YInOSe2 in P4/nmm, tetragonal
functional: MS1
energy of formation: -1.9 eV/atom

Y-Pt-Ag compound Y2PtAg in Fm-3m, cubic
functional: mBEEF
energy of formation: -0.9 eV/atom

Ga4Se3STe2 in Cm
functional: WC
remark: doubtful: it includes the strain energy of another functional's geometry
energy of formation: -0.5 eV/atom

GaAl3P2Sb2 in R3m
functional: PBEsol+D3
energy of formation: -0.2 eV/atom

MgV2O6 in C2/m
functional: r²SCAN
energy of formation: -2.6 eV/atom
experiment: formation enthalpy = -2.5341 eV/atom (298 K)

Ca-Ti-Ir compound CaTi2Ir2 in I4/mmm, tetragonal
functional: optB88-vdW
energy of formation: -0.8 eV/atom

Sc2GaN3 (scandium gallium nitride) in Pmmm, orthorhombic
functional: PBEsol
energy of formation: -1.4 eV/atom

CsNaGe2H6 in Pm, monoclinic
functional: r2SCAN+D3(BJ)
remark: doubtful: it includes the strain energy of another functional's geometry
energy of formation: -0.1 eV/atom